Computed values

| Formula | Space group | Case | Functional | Remark | Result |
|---|---|---|---|---|---|
| 2H-WSe2 | P63/mmc | P on Se's site next to Ta on W's site, 2H polytype, at the measured lattice, charge 0, Cs symmetry | HSE06 hybrid DFT | - | average P–W bond length over 2 bonds to the defect P 2.363 Å |
| dissociation of adsorbed Si2Cl6 into adsorbed SiCl2SiCl3 and adsorbed Cl on Ni-terminated δ-Ni2Si(100), axes ordered b < a < c, at a CH2CHCH2 precoverage of 1.9 nm⁻² | - | 1.05 nm² surface supercell | RPBE//rev-vdW-DF2 | the saddle is mainly another motion than the bond's breaking; the reactant is unbound in this method, so this means little | forward activation barrier from the adsorbed reactant 0.50 eV |
| α-quartz SiO2(0001) surface at a geminal hydroxyl coverage of 9.7 nm⁻² | - | C atom (in C4H12N, which has no bond to the surface; bonded to 2 H, N and C; one of 2 alike) of reacted HNEt2 (turned into C4H12N (with H from the slab, with no bond to the surface)), adsorption density 0.70 nm⁻² | r2SCAN ΔSCF on r2SCAN+rVV10 geometries | not checked against measurements; other products may be lower | core-level C 1s binding-energy shift (relative to C bonded to 2 H, N and C in gaseous HNEt2) 1.20 eV; initial-state part of the C 1s shift (relative to C bonded to 2 H, N and C in gaseous HNEt2) 1.87 eV; final-state (screening) part of the C 1s shift (relative to C bonded to 2 H, N and C in gaseous HNEt2) -0.67 eV |
| cubic Y2O3 | Ia-3 | Al-for-Y substitution (Al(Y)), charge -1, spin 1/2, on the Y site with 6 O at a mean 2.28 Å, about C1 symmetry, nucleus: O with 4 Y at 2.22 to 2.31 Å, 4.2 Å from the atom with the most spin | r2SCAN on HSE06 geometries | - | ¹⁷O quadrupole coupling constant -1.03 MHz; Voronoi spin population of the atom 0.066 electrons |
| near-interface H interstitial in the o-HfO2(100)/a-SiO2 stack | - | 1.8 Å into the amorphous SiO2 from interface 1, bonded to 1 O at charge +1, bonded to 1 Si at charge -1, Fermi level at the VBM of orthorhombic HfO2, against H2 molecules | HSE06 hybrid DFT | one site in one model; the H stays a proton, with its electrons on the stack's own atoms; not checked against measurements | ΔEf, charge state 0 1.75 eV |
| fluorite CeO2 | - | La-for-Ce substitution (La(Ce)) | r2SCAN with HSE06 band edges | less sure for a partly filled d or f shell; r2SCAN misplaces the host's 4f levels; the host's gap may be too narrow; this method missed its lab check | (-/+) thermodynamic transition level above the valence band edge 0.79 eV; (-/+) thermodynamic transition level below the conduction band edge 2.84 eV |
| Ta-doped HfS2 (P3̅m1), 4.17% Ta_Hf, 6.2×10²⁰ cm⁻³ | - | bulk layered crystal, periodic neutral dopants, undoped r2SCAN+rVV10 lattice, site symmetry -3m, no SOC | r2SCAN on r2SCAN+rVV10 geometries | not checked against measurements; another form is close in energy, and other methods may prefer it; its carriers are neither clearly free nor bound | mean energy of the minority-spin Ta d level in the conduction band above the valence band edge 1.63 eV; bottom of the minority-spin Ta d level in the conduction band above the valence band edge 1.61 eV; upper edge of the minority-spin tantalum d level in the conduction band above the valence-band maximum 1.65 eV; electron occupancy of the spin-down (minority) Ta d level in the conduction band 0.0 %; fraction on the tantalum atom of the minority-spin Ta d level in the conduction band 36 % |
| amorphous In-Ga oxide (In:Ga = 2:1) | - | O atom (bonded to 4 In; 3.26 Å from the defect) at interstitial H (charge -1; as H on metal; nearest metals In at 1.7 Å, Ga at 2.6 Å, In at 2.8 Å, In at 3.0 Å and In at 3.4 Å) | r2SCAN meta-GGA | such values missed their lab check; a learned potential made the glass; usually not the lowest form at this charge; includes a lasting rearrangement of the glass | C_Q(¹⁷O) 3.97 MHz; asymmetry ηQ of the quadrupole coupling tensor 0.30 |
| the reaction SiH2I2* → SiHI2* + H* on Ru/Si-terminated CsCl-type RuSi(110) precovered with 7.2 Cl per nm² | - | 0.97 nm² cell | RPBE//rev-vdW-DF2 | not checked against measurements; the layer rearranges into a higher form than its reference, and a lower one may exist; an adsorbed state may be short-lived | reaction energy with each species adsorbed separately 0.54 eV |
| polar o-phase Hf0.5Zr0.5O2 (Pca21, No. 29) with S at an anion-site fraction of 1.56% | - | all stresses relaxed to zero, one SQS model Hf16Zr16O63S, homogeneous (not domain-wall) switching with polar and spacer layers swapped | HSE06 on r2SCAN+rVV10 geometries | another path to the same state is lower | calculated bandgap (at the transition state) 5.24 eV |
| Th_Ir substitutional defect at the Σ5(310)[001] STGB in fcc Ir | - | GB coverage: 1 Th/(0.23 nm²), loading: tension along the GB normal, T: 0 K, lateral lattice: fixed, bicrystal: 44 sites, min. width: 3.9 Å, GB spacing: 14 Å, strain reference: clean bicrystal length | r2SCAN meta-GGA | not fully relaxed | largest void radius at 21% strain (measured to the nearest nucleus) 2.9 Å; largest lateral relative displacement of neighbouring atom pairs at 21% strain 2.9 Å |
| reaction Ta(NH2)(Cp)* → Ta(NH2)* + (Cp)* on N-terminated ε-TaN(10-11) | - | - | rev-vdW-DF2 | the saddle has no imaginary mode on a rigid slab; the surface itself rearranges | r(Ta···C) of the scissile bond in the transition structure 3.13 Å; net atomic Bader charges summed over the adsorbate in the transition state 0.12 e; ΔZPE‡ (forward) -0.01 eV |
| a-InZnO (In:Zn = 2:1) | - | O atom (bonded to 2 In and 2 Zn at 2.06 to 2.16 Å), undefected host, quenched structure no. 5 | r2SCAN with semicore states | such values missed their lab check; a learned potential made the glass | C_Q(¹⁷O) -1.79 MHz |
| amorphous In-Zn oxide (In:Zn = 1:5) | - | mean spectrum of 8 random O atoms, defect-free, quenched sample 5, 1 eV broadening, energy scale calibrated to ZnO's measured peak | r2SCAN with a full core hole | not checked against measurements; a learned potential made the glass | oxygen K-edge photoabsorption cross section at peak 1 of 2 0.94 Mb; σ_peak (O K-edge, 2nd of 2 peaks) 0.92 Mb |
| single Co atom adsorbed on the Au(111) surface at a biaxial tensile strain of 3% | - | - | transition-state theory on PBEsol with r2SCAN+rVV10's prefactor | not checked against measurements; only a scale, as the barrier is under 3 kT | site-to-site jump frequency per path along the easiest direction at 250 °C 2.9e+11 s⁻¹; site-to-site jump frequency per path along the easiest direction at 400 °C 5.1e+11 s⁻¹ |
| 2H-MoS2 | - | complex formed by a Cl-for-S substitution and a C-for-S substitution (Cl(S)–C(S)), 2H polytype, at the measured lattice, charge 0, C3v symmetry, local vibrational mode: the highest of 2, 2-fold degenerate | r2SCAN meta-GGA | - | KE(defect C)/KE(mode) 0.93 |